## gaseous MoO(OH), name: hydroxooxomolybdenum
PBE0-D3(BJ)//ωB97X-D3(BJ) results
remark: not checked against measurements
VIE: 8.11 eV
adiabatic ionisation energy: 7.98 eV
electron affinity at the fixed neutral geometry: 0.76 eV
EA_ad: 0.82 eV
vertical detachment energy of the anion: 0.85 eV

## gaseous TaCl2I, name: dichloroiodotantalum
CCSD(T)//ωB97X-D3(BJ) results
remark: not checked against measurements; a ground state's spin is unsure
VIE: 7.41 eV
adiabatic ionisation energy: 7.29 eV
EA_ad: 1.60 eV

## gaseous PtO(OH)2, name: dihydroxooxoplatinum
PBE0-D3(BJ)//ωB97X-D3(BJ) results
remark: not checked against measurements
VIE: 9.41 eV
adiabatic ionisation energy: 9.24 eV
electron affinity at the fixed neutral geometry: 1.43 eV
EA_ad: 2.65 eV
vertical detachment energy of the anion: 3.41 eV

## gaseous TiCl3(OtBu), name: (tert-butoxo)trichlorotitanium
PBE0-D3(BJ)//ωB97X-D3(BJ) results
remark: not checked against measurements
VIE: 10.47 eV
electron affinity at the fixed neutral geometry: 1.40 eV
EA_ad: 2.10 eV
vertical detachment energy of the anion: 2.68 eV

## gaseous S2F2, name: disulfur difluoride
B2GP-PLYP-D3(BJ)//ωB97X-D3(BJ) results
VIE: 10.92 eV
adiabatic ionisation energy: 10.24 eV
EA_ad: 1.40 eV

## gaseous Ga(NCO), name: (isocyanato)gallium
PBE0-D3(BJ)//ωB97X-D3(BJ) results
remark: not checked against measurements
VIE: 10.28 eV
adiabatic ionisation energy: 9.71 eV
electron affinity at the fixed neutral geometry: 0.29 eV
EA_ad: 0.39 eV
vertical detachment energy of the anion: 0.51 eV

## gaseous OH, name: hydroxyl radical
CCSD(T)//ωB97X-D3(BJ) results
remark: not checked against measurements
VIE: 13.02 eV
adiabatic ionisation energy: 12.92 eV
electron affinity at the fixed neutral geometry: 1.78 eV
vertical detachment energy of the anion: 1.78 eV

## gaseous VO(NH2), name: amidooxovanadium
CCSD(T)//ωB97X-D3(BJ) results
remark: not checked against measurements
VIE: 7.84 eV
adiabatic ionisation energy: 7.22 eV
electron affinity at the fixed neutral geometry: 1.18 eV
EA_ad: 1.31 eV
vertical detachment energy of the anion: 1.32 eV

## gaseous MgEt(OH), name: ethyl(hydroxo)magnesium
CCSD(T)//ωB97X-D3(BJ) results
remark: not checked against measurements
VIE: 9.03 eV
adiabatic ionisation energy: 8.29 eV
EA_ad: 0.18 eV
vertical detachment energy of the anion: 0.66 eV

## gaseous CHCl2I, name: dichloroiodomethane
PBE0-D3(BJ)//ωB97X-D3(BJ) results
VIE: 9.68 eV
adiabatic ionisation energy: 9.61 eV

## gaseous GeHI3, name: triiodogermane
PBE0-D3(BJ)//ωB97X-D3(BJ) results
VIE: 9.14 eV

## gaseous Hf(NMe2)2(NEtMe), name: bis(dimethylamido)(ethylmethylamido)hafnium
B2GP-PLYP-D3(BJ)//ωB97X-D3(BJ) results
remark: not checked against measurements
VIE: 5.30 eV
adiabatic ionisation energy: 5.12 eV

## gaseous TiCl(NH2)2, name: diamidochlorotitanium
CCSD(T)//ωB97X-D3(BJ) results
remark: not checked against measurements; a large triples correction
VIE: 7.30 eV

## gaseous MoO2(OMe), name: methoxodioxomolybdenum
ωB97M-V//ωB97X-D3(BJ) results
remark: not checked against measurements
VIE: 9.01 eV
adiabatic ionisation energy: 8.70 eV
electron affinity at the fixed neutral geometry: 1.67 eV
EA_ad: 1.91 eV
vertical detachment energy of the anion: 2.03 eV

## gaseous GeH(NH2), name: amidohydridogermanium
r²SCAN-D4//ωB97X-D3(BJ) results
remark: not checked against measurements
VIE: 8.96 eV
adiabatic ionisation energy: 8.61 eV
EA_ad: 0.29 eV
vertical detachment energy of the anion: 0.53 eV

## gaseous GeMeCl2, name: dichloro(methyl)germanium
PBE0-D3(BJ)//ωB97X-D3(BJ) results
remark: not checked against measurements
VIE: 8.76 eV
adiabatic ionisation energy: 7.68 eV
electron affinity at the fixed neutral geometry: 1.91 eV
EA_ad: 2.77 eV
vertical detachment energy of the anion: 3.35 eV